Simulation summary

formula  space group  system  functional  remark  result
clean W(110)  -  H2O adsorbed on a full inhibitor layer of (dimethylamino)trimethylsilane (bound by SiMe3(NMe2) → SiC5H14N* + ½ H2; 2.0 per nm²), 1.48 nm² cell  optB88-vdW//r2SCAN+rVV10  r2SCAN+rVV10 missed its lab check on layers' densities and losses  energy change on adsorption of the intact molecule (negative if bound) -0.26 eV
Cu-doped Σ9 (221)[1-10] symmetric tilt grain boundary in fcc Al  -  1.04 solute atoms per nm²  RPBE  the same calculation in r2SCAN missed its lab check  solute segregation energy from its most stable site in bulk Al to the most favourable segregation site (negative for exothermic segregation) -0.28 eV
amorphous indium zinc oxide with an atomic In:Zn ratio of 1:3  -  O atom (neighbours Zn at 1.98 Å (which has 4 O), In at 2.12 Å (5 O), In at 2.13 Å (5 O), In at 2.31 Å (6 O)), defect-free, quenched sample 2, 1 eV broadening, energy scale calibrated to ZnO's measured peak  r2SCAN with half a core hole  not checked against measurements; a learned potential made the glass  O K-edge σ<sub>abs</sub> at peak 1 of 3 0.90 Mb; oxygen K-edge photoabsorption cross section at peak 2 of 3 1.06 Mb; σ<sub>peak</sub> (O K-edge XAS, peak 3 of 3) 0.45 Mb
Si-doped Ir Σ5 (310)[001] symmetric tilt grain boundary (fcc)  -  one solute atom per 0.94 nm²  r2SCAN  not checked against measurements  surface segregation energy from a substitutional site in bulk Ir, solute at its most stable site on either fracture surface (negative if bound) -2.07 eV
reaction C2H4* → 2 CH2* on Sc/Si-terminated ScSi(010) (axes c < a < b)  -  -  rev-vdW-DF2  not checked against measurements; the program warned about an electronic state  ΔE of reaction with adsorbates at infinite separation 0.83 eV
BN  F-43m  interstitial F  r2SCAN with HSE06 band edges  a lower state may be missing; the host's gap may be too narrow  (+1/0) level relative to the valence band maximum 2.84 eV; (+1/0) level's depth below the conduction band minimum 2.95 eV; (0/-1) level relative to the valence band maximum 3.84 eV; (0/-1) level's depth below the conduction band minimum 1.95 eV
O1 Zn1  -  As<sub>O</sub> defect, charge -1, no free-carrier scattering, 1e20 defects/cm³, averaged over directions  HSE06 (partly with r2SCAN force constants) + T-matrix and Boltzmann transport  the same calculation in r2SCAN missed its lab check on dopants that give free carriers; the defect's scattering is probably a little low  loss of lattice thermal conductivity (LTC) at room temperature 43 %; additional thermal resistivity at room temperature 14 m K/kW
gaseous Co(SiH3)(CO)⁺  -  doublet, cation of: carbonyl(silyl)cobalt  ωB97M-V//ωB97X-D3(BJ)  spin-contaminated  E<sub>el</sub>(quartet) − E<sub>el</sub>(doublet) 0.35 eV
Si(OEt)4 adsorbed on bare Rh(111)  -  coverage 1.01 per nm², intact  r2SCAN+rVV10  -  net Bader charge of the adsorbate -0.02 e; adsorbate-induced work-function shift, Δφ -2.20 eV
B2 Zr1  P6/mmm, no. 191  AlB2-type structure, in shear on (11-20) along [0001], other stresses relaxed  r2SCAN  -  strain along the plane normal under 21% shear 3.6 %
clean GaAs(001)(2×4)-β2  -  reaction GaCl(g) → GaCl* (adsorption of a growth species), 2.55 nm² cell  r2SCAN+rVV10  not checked against measurements  energy of adsorption (negative when energetically favourable) -1.56 eV
gaseous Si(tBu)Cl3  -  name: (tert-butyl)trichlorosilane  ωB97M-V//ωB97X-D3(BJ)  -  Cl 3p character of the excess-electron orbital in the relaxed anion 34 %; Si 3p character of the excess-electron orbital in the relaxed anion 31 %; Si 3s character of the excess-electron orbital in the relaxed anion 24 %; contribution from outside the free atoms' occupied shells to the extra electron's orbital in the optimised anion 4 %; r.m.s. radius of the attached electron's orbital in the geometry-optimised anion 2.1 Å
a-In–Ga–Zn–O with cation ratio In:Ga:Zn = 5:1:6  -  O atom (bonded to 1 In and 3 Zn at 1.95 to 2.13 Å), defect-free, quenched sample 1  LAK on r2SCAN geometries  such values missed their lab check; a learned potential made the glass  C_Q (e²qQ/h) of ¹⁷O -2.88 MHz
OH-terminated amorphous SiO<sub>2</sub> (4.1 OH nm⁻²)  -  reaction Ru(acac)2(CO)2 → Ru(acac)2(CO)* + CO (Ru(acac)2(CO)2 = bis(acetylacetonato)dicarbonylruthenium) at a full inhibitor layer of acetic acid (bound by AcOH + OH* → C2H3O2* + H2O; 3.4 per nm²), 1.45 nm² cell  ωB97M-V//r2SCAN+rVV10  not checked against measurements; one patch of a glass that a learned potential made; the separated products may be too high; the slab has a lower form  reaction energy including product desorption, relative to the separated reactants 0.75 eV
gas-phase dissociation SiCl2(NCMe) → SiCl(NCMe) + Cl  -  NCMe: acetonitrile  CCSD(T)//ωB97X-D3(BJ)  not checked against measurements  energy required to break the bond at T = 0 K 4.14 eV
diffusion of the Si vacancy in bulk fluorite CoSi2  -  -  RPBE  not checked against measurements  migration activation energy 1.64 eV